Computed values

compound	space group	system	method	remark	result
L11 PtCu	R-3m	(10-10) surface, 3.9 Å film	vdW-DF-C09	doubtful: it includes the strain energy of another functional's geometry	surface energy 2.5 J/m2
trigonal ordered InAs<sub>0.5</sub>Sb<sub>0.5</sub>	P3m1	under +1% of biaxial strain in the (0001) plane	GGA-PBE	-	lattice constant a 4.571 Å; lattice constant c 7.413 Å
Li4NH	-	(001) film, about 10 Å thick, with Na for the outermost Li	GGA-PBEsol	-	height between the outermost atoms 9.828 Å; distance from a replaced site to the nearest atom of the rest of the film 2.215 Å
rhombohedral Cl1 I1 Ni1 O8	R3	2D slab, 1 layer	DFT-LDA	-	calculated band gap 1.1 eV